Simulation summary

low-density amorphous structure of InGaZnO₄ at 5.24 grams per cubic centimetre, O atom (bonded to 1 In and 3 Zn; 3.22 Å from the defect) at interstitial H (charge +1; as a hydroxyl; nearest metals Zn at 2.4 Å, In at 2.6 Å, Zn at 2.6 Å, Zn at 2.8 Å and In at 2.9 Å) by r2SCAN (remark: such values missed their lab check; a learned potential made the glass) -> ¹⁷O quadrupolar coupling constant C_Q 1.91 MHz, EFG asymmetry parameter η 0.88